Simulation summary

- CH<sub>3</sub>CH<sub>2</sub>I adsorbed on Ru(0001) already carrying 5.9 Cl adatoms per square nanometre, 1.02 nm² cell: r²SCAN+rVV10//rev-vdW-DF2 (remark: the same calculation in rev-vdW-DF2 missed its lab check on clean surfaces) adsorption energy (negative if bound) -1.30 eV, change in adsorption energy from the clean surface (positive if weaker) 0.34 eV